First-principles data

PbTi2O5 in Pmmn, on the lattice of CaTi2O5 by DFT (PBEsol) -> avg. NN distance r_NN 1.893 Å, Pb-site bond length averaged over the 8 nearest neighbours 2.575 Å
ScZnGaSi in Pmmm, on the lattice of ScZnGaAl by DFT (r2SCAN) -> avg. NN distance r_NN 2.844 Å, Si-site bond length averaged over the 12 nearest neighbours 2.861 Å
Cu2ZrP2 in P-3m1, on the lattice of Cu2ZrAs2 by DFT (r2SCAN) -> avg. NN distance r_NN 2.459 Å, P-site bond length averaged over the 7 nearest neighbours 2.565 Å
Ta5Ru in C2/m, +3% uniaxial strain along [010], other dimensions held by DFT (r2SCAN) -> avg. NN distance r_NN 2.807 Å, shortest Ta nearest-neighbour distance 2.802 Å, d_max from Ta to its first coordination shell 3.341 Å